Calculated properties

gaseous GeOI2 (name: diiodooxogermanium) was studied in r2SCAN-D4//ωB97X-D3(BJ) (remark: not checked against measurements; probably a little low, as the bonds to iodine come out too short), where its vertical electron affinity equals 1.57 eV and its anion vertical detachment energy equals 3.48 eV.

Within r2SCAN-D4//ωB97X-D3(BJ), gaseous Co(O)H2 (name: dihydridooxocobalt) (remark: not checked against measurements; the double hybrid and the other functionals disagree; a species has a lower, rearranged form; the neutral has a lower form) is found to have a vertical electron affinity of 1.64 eV.

gaseous Hhfac (name: hexafluoroacetylacetone (enol)) was studied in ωB97M-V//ωB97X-D3(BJ) (remark: not checked against measurements), where its vertical electron affinity equals 1.06 eV and its anion vertical detachment energy equals 2.04 eV.

gaseous VI2 (name: vanadium diiodide) was studied in B2GP-PLYP-D3(BJ)//ωB97X-D3(BJ) (remark: not checked against measurements; probably a little low, as the bonds to iodine come out too short), where its vertical electron affinity equals 1.87 eV.

gaseous Co(CO)3 (name: tricarbonylcobalt) was studied in ωB97M-V//ωB97X-D3(BJ) (remark: not checked against measurements; unsure, as CCSD(T) disagrees; the double hybrid and the other functionals disagree), where its vertical electron affinity equals 0.94 eV, its adiabatic electron affinity equals 1.27 eV and its anion vertical detachment energy equals 1.77 eV.

gaseous NiOI (name: iodooxonickel) was studied in r2SCAN-D4//ωB97X-D3(BJ) (remark: not checked against measurements; probably a little low, as the bonds to iodine come out too short), where its vertical electron affinity equals 3.24 eV and its anion vertical detachment energy equals 3.30 eV.

gaseous ScF (name: scandium monofluoride) was studied in ωB97M-V//ωB97X-D3(BJ) (remark: not checked against measurements; spin-contaminated), where its vertical electron affinity equals 0.72 eV, its adiabatic electron affinity equals 0.81 eV and its anion vertical detachment energy equals 0.92 eV.

Within r2SCAN-D4//ωB97X-D3(BJ), gaseous AsO2I (name: iododioxoarsenic) (remark: not checked against measurements; probably a little low, as the bonds to iodine come out too short) is found to have a vertical electron affinity of 1.70 eV and an anion vertical detachment energy of 3.80 eV.